* ordered AuBr0.5I0.5 (Cmme), zinc on the gold site (6-fold site), 1 out of 16: r²SCAN+rVV10 (remark: doubtful) energy of substitution 0.14 eV
* Rb2Se5(010) surface (C2/m), thickness t = 21.2 Å: r2SCAN surface energy 0.27 J m-2
* Ta2ReS5Se (Cm), atomically thin sheet, 1 ML: rVV10 cleavage energy 0.47 J m-2
* V5RhPt4 (P4/mmm): PET-OMat-S (machine-learned potential) (remark: without LO-TO splitting) highest optical phonon frequency at Γ 284 cm^-1